{"compound": "Co5Pt4", "space_group": "Fm-3m", "method": "phonons alone in PBEsol, with the spins held in order, at 300 K", "ρ_ph(300 K) [μΩ·cm]": 12.42, "mean free path of conduction electrons at 300 K limited by lattice vibrations alone [nm]": 16.3}
{"compound": "barium gallium nitride (Ba3GaN3)", "space_group": "#176", "system": "temperature: 300, mass of: Ba, mass: 226.0", "method": "Boltzmann equation in r2SCAN, with Ba's mass set to 226", "wave-like tunneling fraction of the lattice thermal conductivity at 300 K from the Boltzmann transport equation in r2SCAN with the mass of one element altered [%]": 8.45, "4-phonon to total scattering rate ratio τ_4ph⁻¹/τ_tot⁻¹ for heat-carrying modes with one element's mass rescaled (phonon BTE, r2SCAN, 300 K) [%]": 9.7, "mean free path Λ_50 at which the normalized cumulative κ_lat reaches 0.5 (r²SCAN BTE, one element's mass modified, T = 300 K) [nm]": 22.5, "κ_ph,a (300 K, r2SCAN BTE, modified mass for one atomic species) [W m-1 K-1]": 1.75, "b-axis lattice thermal conductivity at 300 K (BTE, r2SCAN) with the atomic mass of one element changed [W m-1 K-1]": 1.75, "κ_L along c at 300 K (r2SCAN BTE, mass of one atomic species changed) [W m-1 K-1]": 3.10}
{"compound": "Ca3MgS4", "space_group": "P4/mmm", "system": "(110) surface", "method": "DFT (r2SCAN)", "ionization potential (IP) [eV]": 5.11}
{"compound": "magnesium niobium oxide (Mg6NbO8)", "space_group": "#65", "method": "DFT (r2SCAN)", "calculated Kane parameter E_p for the transition across the lowest direct bandgap [eV]": 0.00}
{"compound": "SiB8O8F12", "space_group": "P1", "method": "DFT (r2SCAN)", "average volume per atom [Å3/atom]": 13.2}
{"compound": "ZrNbFeCoSnTe", "space_group": "R3m", "method": "r2SCAN+rVV10", "formation energy from the elements [eV per atom]": -0.40}
{"compound": "strontium lanthanum oxide (Sr3LaO4)", "space_group": "#139", "method": "DFT (r2SCAN)", "total magnetic moment per atom [μB per atom]": 0.00}
{"compound": "thallium lead niobium oxide (Tl3PbNbO5)", "space_group": "#8", "method": "hybrid DFT (HSE06)", "calculated E_gap [eV]": 2.39}
{"compound": "GeSbSe", "space_group": "#12", "method": "hybrid DFT (HSE06)", "calculated E_g^dir [eV]": 1.14}
{"compound": "Li5AsO5", "space_group": "C2/m", "system": "(010) surface", "method": "DFT (r2SCAN)", "surface energy γ [J m⁻²]": 0.41}
{"compound": "Sr4Sb2Se", "space_group": "#9", "system": "(021) facet", "method": "r2SCAN+rVV10", "surface energy γ [J m⁻²]": 0.66}
{"compound": "titanium tantalum rhenium carbide (TiTa3Re2C)", "space_group": "#227", "method": "DFT (r2SCAN)", "density [g/cm³]": 15.50, "energy relative to competing phases [meV per atom]": 162, "cohesive energy E_c [eV per atom]": 7.79, "N(E_F) [per eV per atom]": 0.36}
{"compound": "Ag3PTe4", "space_group": "#31", "method": "hybrid DFT (HSE06)", "calculated E_g^dir [eV]": 0.74, "density [g/cm³]": 5.85, "energy relative to competing phases [meV per atom]": 32}
{"compound": "intermetallic HfTa3Nb4", "space_group": "#229", "method": "DFT (r2SCAN)", "density [g/cm³]": 12.28, "energy relative to competing phases [meV per atom]": 57, "cohesive energy E_c [eV per atom]": 6.94, "N(E_F) [per eV per atom]": 1.45}
{"compound": "VO2F", "space_group": "#36", "method": "r2SCAN+U+rVV10, harmonic", "remark": "relaxed again to a c axis 8% shorter than its try's", "r2SCAN+U frequency of the lowest zone-center optical mode (imaginary reported as negative) [cm-1]": -40, "ω_max(Γ) (r2SCAN+U, no LO-TO splitting) [cm-1]": 1091, "minimum phonon frequency over cell-doubling q-points calculated with r2SCAN+U (negative values indicate imaginary modes) [cm-1]": -50, "wavenumber of the largest imaginary mode at the r²SCAN+U level (written as negative, 0 if absent) [cm-1]": -50, "maximum phonon frequency ω_max calculated with r²SCAN+U [cm-1]": 1092}
{"compound": "NaAg7Ta8O24", "space_group": "R3", "method": "DFT (r2SCAN)", "average volume per atom [Å3/atom]": 12.1}
{"compound": "hafnium tin oxide (HfSnO4)", "space_group": "#47", "method": "Boltzmann equation in r2SCAN", "r2SCAN BTE coherent share of κ_lat at 300 K [%]": 1.41, "ratio of κ_L in the most conductive direction to that in the least conductive at 300 K (Boltzmann transport, r²SCAN)": 1.77, "κ_lat along the lowest-conductivity axis (T = 300 K, r²SCAN) [W m-1 K-1]": 20.6, "r2SCAN BTE mode-averaged phonon linewidth normalized by frequency at 300 K [%]": 1.09, "lattice thermal conductivity (κ_xx + κ_yy + κ_zz)/3 at 300 K (r2SCAN, BTE) [W m-1 K-1]": 26.62}
{"compound": "CaRh3CuZn", "space_group": "P-6m2", "method": "DFT (r2SCAN)", "total magnetic moment per atom [μB per atom]": 0.22}
{"compound": "Ni4O3(O2)", "space_group": "R-3m", "method": "r2SCAN+U", "G [GPa]": 92.9, "Young modulus [GPa]": 242}
{"compound": "calcium palladium oxide (CaPdO3)", "space_group": "#63", "system": "temperature: 300", "method": "DFT (r2SCAN)", "lattice thermal conductivity along [001] at 300 K obtained by solving the BTE with r2SCAN force constants [W m-1 K-1]": 20.55, "r2SCAN lattice thermal conductivity to linear CTE ratio κ_L/α at 300 K [MW/m]": 2.95}
{"compound": "Na3BaTa4O12", "space_group": "Im-3", "method": "DFT (r2SCAN)", "bulk elastic modulus [GPa]": 142}
{"compound": "PdIBr", "space_group": "#19", "method": "DFT (r2SCAN)", "bulk elastic modulus [GPa]": 8}
{"compound": "AgAuGaAlTe4", "space_group": "#82", "system": "temperature: 600, bands: hse06, carriers: holes, doping: 19", "method": "AMSET without the carriers' screening of phonons (r2SCAN's bands fitted to HSE06's, with spin-orbit coupling)", "μ_p at 600 K from AMSET [cm²/Vs]": 41, "μ_h (AMSET, 600 K, second-best axis) [cm²/Vs]": 37, "polar optical phonon (POP) fraction of intrinsic hole scattering at 600 K [%]": 95, "inverse hole lifetime due to polar phonons in the impurity-free crystal at 600 K [per ps]": 80.6, "hole mobility at p = 10¹⁹ cm⁻³ and 600 K (AMSET) [cm²/Vs]": 33, "σ (p = 10¹⁹ cm⁻³, 600 K, AMSET) [S/cm]": 54}
{"compound": "InSbSi2Te6", "space_group": "#146", "system": "temperature: 300", "method": "r2SCAN+rVV10", "lattice thermal conductivity along the most conductive direction at 300 K (BTE, r2SCAN) [W m-1 K-1]": 2.23, "directionally averaged lattice thermal conductivity κ_l at 300 K for a monoisotopic composition (Peierls–Boltzmann equation, r2SCAN) [W m-1 K-1]": 1.74, "four-phonon scattering rate of heat-carrying phonons normalized to their total rate at 300 K (Boltzmann equation, r2SCAN functional) [%]": 5.0, "phonon mean-free-path at a normalised accumulated thermal conductivity of 0.5 at 300 K (Peierls–Boltzmann equation, r²SCAN) [nm]": 45.5, "lattice thermal conductivity κ_a at 300 K from r2SCAN BTE calculations [W m-1 K-1]": 2.23, "lattice thermal conductivity along the b axis at 300 K (BTE, r2SCAN) [W m-1 K-1]": 2.23}